DFT results

bare tungsten(110), (cyclopentadienyl)trimethoxohafnium adsorbed on a full inhibitor layer of butanethiol (bound by BuSH → C4H9* + S* + ½ H2; 2.7 per nm²), less one molecule per cell,, slab cell with a surface area of 1.48 nm² / r2SCAN+rVV10 / shortest distance from the molecule's C to the surface's W: 3.13 Å / elevation of the precursor's Hf above the highest non-hydrogen atom of the undisturbed layer: 1.0 Å / net QTAIM (Bader) charge of the adsorbed species: -0.03 e